According to r2SCAN-L, N substituting for C (site 2 of 5) in Si8C7Ge in Pmm2 (1 in 14) (remark: doubtful: it includes the strain energy of another functional's geometry) has a substitution energy of 0.14 eV.